Simulation summary

Calculations on a surface Cu atom (bonded to 12 Cu; 1.7 Å below the surface's top heavy atom; one of 16 alike) of bare Cu(100) with r2SCAN+rVV10 yield a shortest Cu–Cu bond length of 2.49 Å and a maximum Cu–Cu bond length of 2.53 Å.